Simulation summary

MS1 predicts that Y4PbCaO8 [F-43m] has a volume of 17 Å³ per atom. PET-OMat-S (machine-learned potential) gives Pt5Au [C2/m] (under 16 GPa pressure) a volume of 15 Å³ per atom. GGA-PBEsol predicts that NiCo7Cu2 [P3m1] (under 20 GPa pressure) has a volume of 10 Å³ per atom. r2SCAN meta-GGA predicts that ZnN6 [C2] (-2% biaxial strain parallel to (001)) has a volume of 14 Å³ per atom.